Computed values

BI3 (P6_3/m, No. 176), 4 GPa
functional: HSE06+D3
calculated E_g: 3.08 eV